DFT results

Within Boltzmann equation in r²SCAN+U, INaNi₂O₆ [R3] is found to have a coherence fraction κ_C/κ_L at 300 K (r2SCAN+U, BTE) of 3.00 % and a mean fractional phonon linewidth ⟨Γ/ω⟩ at T = 300 K from r²SCAN+U of 1.8 %. MnNiO₆Sc₂ [P2₁/c] was studied in Boltzmann equation in r²SCAN+U, where its coherence fraction κ_C/κ_L at 300 K (r2SCAN+U, BTE) equals 15.01 % and its mean fractional phonon linewidth ⟨Γ/ω⟩ at T = 300 K from r²SCAN+U equals 2.5 %. BiMnO₅V [P1̄] was studied in Boltzmann equation in r²SCAN+U, where its coherence fraction κ_C/κ_L at 300 K (r2SCAN+U, BTE) equals 9.77 % and its mean relative phonon linewidth at 300 K (BTE, r2SCAN+U) equals 2.99 %. Within Boltzmann equation in r²SCAN+U, O₆ScV₂ [Cm] is found to have a coherence fraction κ_C/κ_L at 300 K (r2SCAN+U, BTE) of 15.94 % and a mean relative phonon linewidth at 300 K (BTE, r2SCAN+U) of 4.16 %. Within Boltzmann equation in r²SCAN+U, CaFeSi4O10 [P4/ncc] is found to have a coherence fraction κ_C/κ_L at 300 K (r2SCAN+U, BTE) of 49.62 % and a mean relative phonon linewidth at 300 K (BTE, r2SCAN+U) of 6.42 %. Within Boltzmann equation in r²SCAN+U, Ca₂Mn₃O₈ [C2/m] is found to have a coherence fraction κ_C/κ_L at 300 K (r2SCAN+U, BTE) of 2.00 % and a mean relative phonon linewidth at 300 K (BTE, r2SCAN+U) of 0.80 %. α-CuI₂O₆ was studied in Boltzmann equation in r²SCAN+U, where its coherence fraction κ_C/κ_L at 300 K (r2SCAN+U, BTE) equals 20.49 % and its mean relative phonon linewidth at 300 K (BTE, r2SCAN+U) equals 3.54 %. mcbirneyite (Cu₃O₈V₂) was studied in Boltzmann equation in r²SCAN+U, where its coherence fraction κ_C/κ_L at 300 K (r2SCAN+U, BTE) equals 14.58 % and its mean relative phonon linewidth at 300 K (BTE, r2SCAN+U) equals 4.07 %. Within Boltzmann equation in r²SCAN+U, Cu₃O₆V [Cmc2₁] is found to have a coherence fraction κ_C/κ_L at 300 K (r2SCAN+U, BTE) of 33.42 % and a mean fractional phonon linewidth ⟨Γ/ω⟩ at T = 300 K from r²SCAN+U of 7.0 %. Within Boltzmann equation in r²SCAN+U, Cu₂O₃Sr [Cmmm] is found to have a coherence fraction κ_C/κ_L at 300 K (r2SCAN+U, BTE) of 3.54 % and a mean fractional phonon linewidth ⟨Γ/ω⟩ at T = 300 K from r²SCAN+U of 2.3 %. Within Boltzmann equation in r²SCAN+U, Tl2Cu3(SeO3)6 [P-1] is found to have a coherence fraction κ_C/κ_L at 300 K (r2SCAN+U, BTE) of 21.90 % and a mean relative phonon linewidth at 300 K (BTE, r2SCAN+U) of 3.39 %. Within Boltzmann equation in r²SCAN+U, O₄WZr [I4₁/amd] is found to have a coherence fraction κ_C/κ_L at 300 K (r2SCAN+U, BTE) of 7.70 % and a mean relative phonon linewidth at 300 K (BTE, r2SCAN+U) of 2.43 %. Ca3Cu2O5 [Immm] was studied in Boltzmann equation in r²SCAN+U, where its coherence fraction κ_C/κ_L at 300 K (r2SCAN+U, BTE) equals 7.96 % and its mean relative phonon linewidth at 300 K (BTE, r2SCAN+U) equals 2.58 %. delafossite CuGaO2 [R-3m] was studied in Boltzmann equation in r²SCAN+U, where its coherence fraction κ_C/κ_L at 300 K (r2SCAN+U, BTE) equals 0.54 %, its lattice thermal conductivity anisotropy κ_max/κ_min at 300 K (r2SCAN+U, BTE) equals 1.69, its lowest directional κ_L at 300 K (r2SCAN+U, phonon BTE) equals 23.17 W m⁻¹ K⁻¹, its mean relative phonon linewidth at 300 K (BTE, r2SCAN+U) equals 1.83 %, its Tr(κ_ph)/3 at 300 K from the phonon Boltzmann equation at the r2SCAN+U level equals 28.46 W m⁻¹ K⁻¹ and its average κ_lat (r2SCAN+U, 300 K, grain size 20 nm) equals 7.84 W m⁻¹ K⁻¹. CrCsO₇V₂ [P2/c] was studied in Boltzmann equation in r²SCAN+U, where its coherence fraction κ_C/κ_L at 300 K (r2SCAN+U, BTE) equals 8.24 % and its mean relative phonon linewidth at 300 K (BTE, r2SCAN+U) equals 1.56 %. γ-Ni₂O₄Si was studied in Boltzmann equation in r²SCAN+U, where its coherence fraction κ_C/κ_L at 300 K (r2SCAN+U, BTE) equals 1.62 % and its mean fractional phonon linewidth ⟨Γ/ω⟩ at T = 300 K from r²SCAN+U equals 1.0 %.